First-principles data

At the PBEsol ΔSCF on r²SCAN+rVV10 geometries level, a C atom (in C4H9AlO; bonded to 3 H and C; one of 2 alike) of the adsorbed product of the step O-AlMe(OiPr)* + H → O-AlMe(OCMe2)* + H2 (earlier: AlMe2(OiPr) monomer binds at O-H and loses Me as CH4) on α-cristobalite SiO2(101) with 4.9 single silanols per nm² (coverage 0.61 per nm²) (remark: not checked against measurements; the product may have lower forms) shows a shift in carbon 1s binding energy from that of carbon bonded to 3 H and one C in gaseous dimethylaluminium isopropoxide of -0.38 eV.

At the r²SCAN+rVV10 level, the reaction Al* + pyridine(g) → Al(py)* (py = pyridine) at a top Al atom (originally bonded to 3 F and 3 O) on fluorinated α-Al2O3(0001), with 10.2 F per nm² (in a rebuilt form of the surface, 1.37 nm² cell) (remark: not checked against measurements; a state may be metastable; the starting site has a lower form; the surface has many rebuilt forms, and lower ones may exist) shows a reaction energy of the ligand's uptake of -2.48 eV.

According to a mean-field microkinetic model on r²SCAN+rVV10//rev-vdW-DF2 (worse than guessing on published processes), the AB-type thermal ALD cycle for Ir on Ir(111) (A = Ir(C5H5)(CO)2, B = CH3CH2OH) (doses: 10 Pa for 2 s then 100 Pa for 10 s, with 5 s purges) (remark: this model missed its lab check; the precursor already loosens a ligand as it lands; the model has no sink for the precursor's carbon, so any that stays limits growth; no growth of Ir, with solid C favoured; that may be false, as this functional puts deposition too far uphill) has a net growth per cycle of iridium at a deposition temperature of 100 °C of 0.00 atoms/nm², a net growth per cycle of iridium at a deposition temperature of 200 °C of 0.00 atoms/nm², a net growth per cycle of iridium at a deposition temperature of 300 °C of 0.00 atoms/nm² and a net growth per cycle of iridium at a deposition temperature of 400 °C of 0.00 atoms/nm².

According to HSE06, t-ZrO2 (space group P42/nmc) with 6.25% Ce placed in adjacent cation planes in turn, the planes perpendicular to b of the polar phase (Zr30Ce2O64 cell at its equilibrium lattice parameters) (remark: not checked against measurements) has an orientationally averaged ε∞ of 4.80.